Computed values

When Li8O3S (Pm-3m, cubic) is calculated with PET-OMAD-S (machine-learned potential) (remark: doubtful: the cell and its end members may not have kept one structure), the excess enthalpy over a mechanical mixture of Fm-3m Li2O and Fm-3m Li2S is 107.2 meV/atom.